* monoclinic Li2MgZrSe2S2 in P2/m, #10: AM05 electron effective mass 0.30 m_e
* tetragonal Al2S2Te in I4_1md, #109: MS0 electron effective mass 0.54 m_e
* monoclinic Gd2Ge2O7 in C2/m, #12: r²SCAN electron effective mass 0.43 m_e
* orthorhombic WMoS2Se2 in Pmc2_1, #26, sheet, 2 layers: r2SCAN+rVV10 (remark: doubtful) electron effective mass 0.64 m_e
* triclinic Bi3Sb3S4Te5 in P1, #1, sheet, 2 layers: LDA (remark: doubtful: the gap is so narrow that the bands may be inverted) electron effective mass 0.12 m_e
* trigonal Na2TeF6 in P312, #149: LDA electron effective mass 1.57 m_e
* monoclinic K2AgAuSeS in Cm, #8: r²SCAN electron effective mass 0.27 m_e
* hafnon (HfSiO4): OFR2 (remark: doubtful) electron effective mass 3.22 m_e
* MoTe2 in P-6m2, sheet, 3 layers: r2SCAN+rVV10 (remark: doubtful) electron effective mass 0.60 m_e
* monoclinic MgZn2Cd3S2Se4 in Cm, #8: PBEsol electron effective mass 0.11 m_e
* monoclinic W2Mo3Se10 in Cm, #8: r2SCAN+D3(BJ) (remark: doubtful) electron effective mass 0.60 m_e
* monoclinic Zn2Ge3O8 in C2/m, #12: PBEsol electron effective mass 0.26 m_e
* cubic BaY2O4 in Fd-3m, #227: r²SCAN electron effective mass 0.47 m_e
* orthorhombic SrCa2Te3 in Immm, #71: LDA (remark: doubtful) electron effective mass 0.32 m_e
* HfTi3Se8 in P1: MS0 (remark: doubtful) electron effective mass 1.39 m_e
* triclinic Rb2Hg3Sn2S8 in P-1, #2: PBEsol electron effective mass 0.29 m_e